- Pt2SbSe3 in P-3: r²SCAN+rVV10 density of states N(E) averaged over approximately EF ± 0.4 eV 0.372 states/eV per atom
- Cu2HgGeSe2Te2 in C2, I_Te, 1/8 substitution: HSE06 density of states N(E) averaged over approximately EF ± 0.4 eV 0.103 states/eV per atom
- Sc2V2Ge2N in I4/mmm, v_Ge (q = 0), supercell of 35 atoms: HSE06 density of states N(E) averaged over approximately EF ± 0.4 eV 0.446 states/eV per atom
- Rh2NiZn4 in I4/mmm: r²SCAN density of states N(E) averaged over approximately EF ± 0.4 eV 0.234 states/eV per atom